{"formula": "4H-SiC", "sg": "P63mc", "case": "Be on Si's site next to vanadium (V, which isn't a vacancy) on Si's site, 4H polytype, charge 0, spin 1/2, on the hexagonal site of Si and the quasi-cubic site of Si, about C1 symmetry, nucleus: C with 4 Si at 1.89 to 1.90 Å, 2.97 Å from the atom with the most spin", "xc": "r2SCAN on HSE06 geometries", "remark": "in a test radical the isotropic part was over 25% off the all-electron value", "¹³C Fermi contact term a [MHz]": 16.4, "axial component b of the carbon-13 hyperfine tensor (A∥ = a + 2b) [MHz]": 7.55}
{"formula": "C", "sg": "Fd-3m", "case": "B on C's site next to N on C's site, charge -1, spin 1/2, about Cs symmetry, nucleus: C with 4 C at 1.48 to 1.55 Å, 1.48 Å from the atom with the most spin, mean of 2 alike", "xc": "HSE06", "¹³C Fermi contact term a [MHz]": -23.7, "axial component b of the carbon-13 hyperfine tensor (A∥ = a + 2b) [MHz]": 0.84, "spin density integrated over the atom's Voronoi cell [electrons]": -0.003, "site-projected net spin of s character (PAW sphere) [electrons]": -0.004, "PAW-sphere p spin population of the atom [electrons]": -0.016}